DFT results

Ni2PtAu [Pmmm], Au-197 Mossbauer data | r²SCAN | quadrupole splitting (Au): 1.37 mm/s | field gradient Vzz (Au): 11.5 ×10²¹ V/m² | field gradient's asymmetry (Au): 0.89
LaIrC [P42/mmc], Ir-193 Mossbauer data | r²SCAN | quadrupole splitting (Ir): -12.60 mm/s | field gradient Vzz (Ir): -81.7 ×10²¹ V/m² | field gradient's asymmetry (Ir): 0.05
MnPtAuZn [P4mm], Au-197 Mossbauer data | r²SCAN | quadrupole splitting (Au): 0.67 mm/s | field gradient Vzz (Au): 6.32 ×10²¹ V/m² | field gradient's asymmetry (Au): 0.00
TaFeNiIr [Pmmm], Ir-193 Mossbauer data | r²SCAN | quadrupole splitting (Ir): 0.97 mm/s | field gradient Vzz (Ir): 6.00 ×10²¹ V/m² | field gradient's asymmetry (Ir): 0.56
La8RuRh2Ir [P2/m], Ir-193 Mossbauer data | r²SCAN | quadrupole splitting (Ir): 1.86 mm/s | field gradient Vzz (Ir): 12.0 ×10²¹ V/m² | field gradient's asymmetry (Ir): 0.06
YIr2Al9 [I41/amd], 193Ir Mössbauer spectrum | r²SCAN | quadrupole splitting (Ir): 2.42 mm/s | field gradient Vzz (Ir): 15.4 ×10²¹ V/m² | field gradient's asymmetry (Ir): 0.34
PdCu2AgAu [C2/m], Au-197 Mossbauer data | r²SCAN | quadrupole splitting (Au): 0.58 mm/s | field gradient Vzz (Au): 5.15 ×10²¹ V/m² | field gradient's asymmetry (Au): 0.58
Ni3IrSb8 [P2/m], Ir-193 Mossbauer data | r²SCAN | quadrupole splitting (Ir): 1.45 mm/s | field gradient Vzz (Ir): 9.40 ×10²¹ V/m² | field gradient's asymmetry (Ir): 0.15
Sc3Au2Zn4 [C2/m], Au-197 Mossbauer data | r²SCAN | quadrupole splitting (Au): 3.73 mm/s | field gradient Vzz (Au): 35.1 ×10²¹ V/m² | field gradient's asymmetry (Au): 0.09
CuAu2F6 [C2/c], Au-197 Mossbauer data | r²SCAN | quadrupole splitting (Au): -2.92 mm/s | field gradient Vzz (Au): -25.2 ×10²¹ V/m² | field gradient's asymmetry (Au): 0.76
AuIn8Sn2 [C2/m], Au-197 Mossbauer data | r²SCAN | quadrupole splitting (Au): -0.78 mm/s | field gradient Vzz (Au): -7.34 ×10²¹ V/m² | field gradient's asymmetry (Au): 0.08
K2IrO4 [C2/m], Ir-193 Mossbauer data | r²SCAN | quadrupole splitting (Ir): 3.69 mm/s | field gradient Vzz (Ir): 23.8 ×10²¹ V/m² | field gradient's asymmetry (Ir): 0.18
LaAuZn2 [Amm2], Au-197 Mossbauer data | r²SCAN | quadrupole splitting (Au): 1.30 mm/s | field gradient Vzz (Au): 12.1 ×10²¹ V/m² | field gradient's asymmetry (Au): 0.21
BaSnAs2 [I4/mcm], 119Sn Mössbauer spectrum | r²SCAN+rVV10 | quadrupole splitting (Sn): 0.13 mm/s | field gradient Vzz (Sn): -1.56 ×10²¹ V/m²
V4CuAuC2 [P-6m2], 197Au Mössbauer spectrum | r²SCAN | quadrupole splitting (Au): -1.98 mm/s | field gradient Vzz (Au): -18.7 ×10²¹ V/m² | field gradient's asymmetry (Au): 0.00
Ba6Ag2AuO [P21/c], Au-197 Mossbauer data | r²SCAN | quadrupole splitting (Au): -0.56 mm/s | field gradient Vzz (Au): -5.30 ×10²¹ V/m² | field gradient's asymmetry (Au): 0.18